Be$_{3}$Mo$_{3}$Nb (P$\bar{6}$m2) was studied in r²SCAN+rVV10, where its net moment equals 0.00 μB per atom.

Bi$_{5}$Na$_{13}$K$_{2}$ (Immm) was studied in r²SCAN+rVV10, where its density equals 4.19 g/cm³, its energy above competing phases equals 8 meV/atom and its cohesive energy equals 1.97 eV/atom.

Within r²SCAN+rVV10, Rb2PbZnBr6 (C2/m) is found to have a net moment of 0.00 μB per atom.

MnSe (manganese selenide) (P4/nmm) was studied in hybrid DFT (HSE06), where its net moment equals 0.00 μB per atom.

MnTlTe$_{2}$ (P6$_{3}$/mmc) was studied in DFT (r2SCAN), where its largest atomic moment equals 4.17 μB, its magnetisation equals 0.41 T, its size of the spin polarisation at Fermi level equals 88 % and its lead of parallel spins over the best other order equals 77.6 meV per magnetic atom.

Mn4Br5Cl5 (Cm) was studied in r²SCAN+rVV10, where its net moment equals 1.29 μB per atom.

Within DFT-PBE, FeMgCaH$_{6}$ (P$\bar{3}$m1) is found to have a density of 2.50 g/cm³, an energy above competing phases of 131 meV/atom and a cohesive energy of 2.72 eV/atom.

CdCs$_{2}$O$_{2}$ (Pbcn) was studied in DFT (r2SCAN), where its energy of formation equals -1.23 eV per atom.

Within DFT (r2SCAN), hexagonal GaMn$_{3}$ is found to have a volume of 14.5 Å³ per atom.

SnYSe$_{2}$Cl (Pnma) (spin-unpolarized) was studied in DFT-PBE, where its density equals 4.19 g/cm³ and its cohesive energy equals 4.22 eV/atom.

Within DFT-PBE, In$_{2}$Ag$_{7}$Tm$_{3}$ (P$\bar{3}$m1) is found to have a volume of 20.7 Å³ per atom.

Zn$_{4}$CaSr (Imm2) was studied in DFT (r2SCAN), where its net moment equals 0.00 μB per atom.

Within DFT (r2SCAN), Sn$_{3}$Pd$_{2}$Sc$_{3}$Li$_{3}$ (P3m1) is found to have a volume of 18.2 Å³ per atom.

Within DFT (r2SCAN), ThBe2C2 (P-3m1) is found to have a volume of 12.1 Å³ per atom.

Within DFT (r2SCAN), BaBe$_{2}$P$_{2}$O$_{8}$ (P$\bar{3}$) is found to have a calculated band gap of 6.16 eV.

NiB (nickel monoboride) (Pbca) was studied in DFT (r2SCAN), where its net moment equals 0.00 μB per atom.

Within DFT-PBE, MoGd$_{2}$O$_{6}$ (P$\bar{1}$) is found to have a volume of 13.3 Å³ per atom.

Zn$_{2}$Rh (Pnma) was studied in DFT (r2SCAN), where its volume equals 13.5 Å³ per atom.

Ca$_{2}$NCl (calcium nitride chloride) (R$\bar{3}$m) was studied in hybrid DFT (HSE06), where its calculated band gap equals 3.50 eV.

V$_{6}$TiGe$_{6}$ (P6/mmm) was studied in DFT (r2SCAN), where its volume equals 14.8 Å³ per atom.

NbMo3Re3 (P-6m2) was studied in r²SCAN+rVV10, where its density equals 13.99 g/cm³, its energy above competing phases equals 117 meV/atom, its cohesive energy equals 6.97 eV/atom and its states at Fermi level equals 0.86 per eV per atom.

Within DFT (r2SCAN), Hf$_{5}$Mg$_{2}$O$_{12}$ (P1) is found to have a volume of 11.4 Å³ per atom.

Within DFT (r2SCAN), V$_{2}$AlBO$_{8}$ (C2) is found to have a calculated least direct gap of 3.57 eV.

Within r²SCAN+U, Mn$_{2}$HgO$_{4}$ (I4$_{1}$/amd) is found to have an energy of formation of -1.56 eV per atom.